compound  symmetry  case  theory  remark  result
O vacancy with added H near the interface of orthorhombic Hf0.5Zr0.5O2(100) on amorphous SiO2  -  3.0 Å from interface 1, on the orthorhombic Hf0.5Zr0.5O2 side  r2SCAN  one site in one model; the same calculation in HSE06 missed its lab check  position of the +1/0 level above the valence-band top of orthorhombic Hf0.5Zr0.5O2 4.13 eV
HF2⁻-mediated Si–N bond breaking in the Si(OH)3-NHSiH3 cluster model of silicon nitride in water  -  no explicit water beyond the model, etchant concentration 1 mol·L⁻¹, associative mechanism  PBE0-D3(BJ)/SMD//B3LYP-D4  this method missed its lab check; with so few waters the barrier may be far off; ωB97M-V's Si-N barriers are far below those from measured etch rates  activation free energy at 25 °C (largest rise from the reactants or any earlier minimum) 47.2 kJ mol⁻¹; decadic logarithm of the Eyring–Polanyi rate per bond in s⁻¹ at 25 °C with etchant at 1 mol dm⁻³ 4.5
oxygen vacancy with incorporated nitrogen near the interface of amorphous SiO2 on amorphous InGaZnO4, model 2  -  depth in a-InGaZnO4 = 0.5 Å, relative to interface 2  TASK  one site in one model; a metastable level in HSE06; the glass itself may hold the carrier; includes a wider rearrangement of the stack; the same calculation in HSE06 missed its lab check  +4/+3 trap level above the valence band edge of amorphous InGaZnO4 0.02 eV
clean C54-TiSi2(001)  -  surface Si atom (bonded to Si and 4 Ti, and to Zr of the adsorbate; 0.3 Å below the adsorbate-free surface's top heavy atom) beside intact adsorbed Zr(NMe2)4, adsorption density 0.64 nm⁻²  r2SCAN ΔSCF on r2SCAN+rVV10 geometries  its lab check passed, but had no case like this; the thin slab distorts; the surface is metastable, as it has a lower form; a bond of the surface opens  Si 2p3/2 binding energy (referenced to the Fermi level, calibrated to one measured line) 98.67 eV; ΔE_B(Si 2p3/2) relative to the substrate line -0.30 eV; Si 2p3/2 CLS in the initial-state approximation, relative to the substrate peak -0.27 eV; Si 2p3/2 core-level shift from the substrate line (final-state part only) -0.03 eV
amorphous Ga-Zn-O with Ga:Zn = 1:5  -  Zn atom (bonded to 4 O; to 5 O without the defect; 2.70 Å from the defect) at an O vacancy holding two H (charge 0; as two H on metals; the missing O was bonded to 1 Ga and 3 Zn; nearest metals Ga at 1.8 Å, Zn at 2.0 Å, Zn at 2.7 Å, Zn at 2.8 Å and Zn at 3.1 Å)  LAK on r2SCAN geometries  such values missed their lab check; a learned potential made the glass  C_Q(⁶⁷Zn) 29.0 MHz
gaseous Si(vinyl)Cl  -  name: chloro(vinyl)silicon  G0W0@ωB97X-D3(BJ)//ωB97X-D3(BJ)  not checked against measurements  binding energy of the occupied level numbered 10 from the HOMO, degenerate sets counted once 24.8 eV; binding energy of the occupied level numbered 11 from the HOMO, degenerate sets counted once 25.1 eV
Ir  Fm-3m  randomly placed F atoms on Ir sites, 5.8 per 100 lattice sites  PBEsol  many defects may have changed form on relaxing  typical F–F nearest-neighbor distance 3.10 Å; typical separation of F from its nearest Ir neighbour 2.23 Å; typical Ir–Ir nearest-neighbor distance 2.66 Å
Ge  Fd-3m  ordered alloy with Si on 1 of 16 Ge sites, neutral Ge15Si cell of symmetry F-43m, in shear on (111) along [11-2], other stresses relaxed  r2SCAN  -  relative volume change at 21% shear strain -0.8 %; relative volume change at 24.5% shear strain -1.2 %; relative volume change at 28% shear strain -1.7 %; relative volume change at 31.5% shear strain -2.3 %; relative volume change at 35% shear strain -2.9 %
monoclinic Ga2O3  -  N–vacancy complex (N(O)–V(O)), O sites with 3 Ga ligands, mean bond length 1.91 Å, and 4 Ga ligands, mean bond length 2.01 Å, net spin moment 0 μB when the charge is +1 and 1 μB when it is 0, metastable geometry at charge +1  HSE06  one charge is never the lowest (negative U)  mass-weighted lattice relaxation ΔQ between the +1 and 0 charge states 9.53 amu^½ Å; maximum displacement of any atom between the q = +1 and q = 0 geometries 1.08 Å
Ga dangling bond with three N back-bonds plus an added F atom near the interface between SiO2 and GaN(1-100)  -  z = 0.6 Å into GaN, with z = 0 at interface 1  r2SCAN  one site in one model; the site was built around H, so may be tight; a lower structure may be missing; not checked against measurements  F binding energy, E_F at the valence band top of GaN, reference interstitial F 5.2 Å into GaN, positive when bound 3.26 eV; E_b (positive = bound) vs. F_i at 5.2 Å depth in GaN, E_F = (E_V + E_C)/2 of GaN 3.26 eV; F binding energy, interstitial reference 5.2 Å into the GaN (positive = bound), n-type limit with E_F at the GaN CBM 3.07 eV
Ru2Al3  I4/mmm, No. 139  vacancy-assisted K migration, substituting for Ru, as a complex with a vacant Ru site  PBEsol on r2SCAN geometries  not checked against measurements; activation energies built on it missed their lab check  activation energy for migration within the (001) plane 4.23 eV; upper limit on the migration energy for diffusion in all three dimensions 8.09 eV; energy of the highest solute–vacancy exchange transition state above the lowest-energy solute–vacancy pair 4.23 eV
monoclinic ZrO2  P21/c  S on O's site, charge +3, spin 1/2, on the O site with 3 Zr at a mean 2.09 Å, about C1 symmetry, nucleus: O with 3 Zr at 2.06 to 2.17 Å, 2.54 Å from the atom with the most spin  HSE06  this charge is never the stable one  smallest-magnitude principal value of the ¹⁷O hyperfine tensor -2.87 MHz; intermediate-magnitude principal value of the ¹⁷O hyperfine tensor -3.07 MHz; ¹⁷O A-tensor eigenvalue of largest magnitude -47.0 MHz; core-polarization contribution to the ¹⁷O isotropic hyperfine coupling constant 12.3 MHz
the gas-phase dissociative electron attachment e⁻ + Mg(SiMe3)Cl → MgCl⁻ + SiMe3  -  -  ωB97M-V//ωB97X-D3(BJ)  not checked against measurements  E_th (thermochemical, 0 K) 0.91 eV
NbAl3  I4/mmm, No. 139  D0₂₂, ideal tension in [001], relaxed transverse and shear stresses  r2SCAN  -  volumetric strain at a tensile strain of 15% 12.5 %
Si(110) surface with all other sites capped by H  -  band of the Si-H stretch of SiH bonded to Ge and two Si (one mode per cell) beside the reacting site before the step B2H6(g) → BH3* + BH3(g) (at two bonded surface atoms (bare Ge and bare Ge)), cell area 1.3 nm²  rev-vdW-DF2  -  average length of the bonds undergoing the stretching vibration 1.511 Å
wurtzite GaN  P63mc  B on Ga's site next to a vacancy of Ga, charge -1, C1 symmetry, local vibrational mode: the 2nd highest of 6 found about its light atoms  r2SCAN  may lie within the host's longitudinal optical band  harmonic vibrational wavenumber 762 cm-1
Hf  P6_3/mmc, No. 194  Ni interstitial migration  optB86b-vdW on r2SCAN geometries  not checked against measurements; a lower path may be missing  formation energy of the highest transition state for Ni migration, referenced to bulk Ni 1.57 eV
hydroxylated (101) face of α-cristobalite (SiO2) bearing 4.9 Q³ silanols per nm²  -  etch step (*O)2Si(OH)2 + H2O(g) → (*O)Si(OH)3 + *OH (H2O breaking the Si-O back bond, with a neighbouring group of the surface as the proton's relay; once the site has reacted with 1 H2O), 1.63 nm² surface cell  RPBE//r2SCAN+rVV10  r2SCAN+rVV10 missed its lab check on barriers; a higher saddle may lie on the way  E_a (from the adsorbed state) 2.25 eV; TS energy relative to isolated reactants 1.90 eV; ΔE‡_rev 1.79 eV
Ga3AlP4  P-43m, No. 215  Mn in an interstitial position (Mn(i)), atomically ordered alloy  r2SCAN with HSE06 band edges  a lower state may be missing; such peaks were too low in GaN  emission peak energy for radiative hole capture in charge state +1 1.03 eV
WC-type TaN  -  Re–vacancy complex (Re(Ta)–V(Ta)), in the energetically most favorable arrangement on its migration route  r2SCAN  not checked against measurements  site-projected magnetic moment at the solute, μ_solute 0.0 μ_B; difference in total spin moment between the defective and perfect supercells, M(defect) − M(perfect) 0.2 μ_B
the reaction Mo(CH2CHCH2)Cp(CO)2* → MoCp(CO)2* + CH2CHCH2* on Mo(321) precovered with 10.8 NH per nm²  -  1.67 nm² cell  harmonic transition-state theory on rev-vdW-DF2  this method missed its lab check on clean surfaces' barriers; only an estimate, as no saddle converged; may be too fast, as any rise to the separated fragments isn't counted  base-10 logarithm of the reaction probability per incident gas molecule at 300 °C, if not blocked by the layer -10.5
aqueous Si-N scission with OH⁻ as the etching species (SiF3-NHCH3 cluster for SiCN)  -  3 additional explicit waters, etchant concentration 1 mol/L, associative mechanism, alternative to the lowest-energy path located  ωB97M-V/C-PCM//B3LYP-D4  this method missed its lab check; ωB97M-V's Si-N barriers are far below those from measured etch rates  activation free energy at 25 °C (largest rise from the reactants or any earlier minimum) 42.8 kJ mol⁻¹
adsorbed Ni monomer on compressively strained Pt(111) (1.5%, biaxial)  -  -  r2SCAN+rVV10  -  nearest-neighbor Pt distance at the saddle point of the minimum-barrier hop 2.37 Å; adatom height at the transition state of the easiest hop, relative to the clean surface's outermost atom 1.84 Å; atoms-in-molecules (AIM) charge at the saddle point of the minimum-barrier hop 0.54 e; absolute value of the Hirshfeld-projected spin moment on the adatom, easiest-hop TS 1.31 μ_B
a-HfO2 (6.7 OH/nm²)  -  Mo atom (in a molecule with no bond to the surface; bonded to 6 C) of intact adsorbed Mo(CO)6, adsorption density 0.84 nm⁻²  r2SCAN ΔSCF on r2SCAN+rVV10 geometries  its lab check passed, but had no case like this; one small patch, and a learned potential made the glass; its calibration, in a metal, may not carry over; less sure for a transition metal in a compound  Mo 3d5/2 core ionization energy (relative to the vacuum level of the surface with no adsorbate, calibrated using one experimental peak) 234.00 eV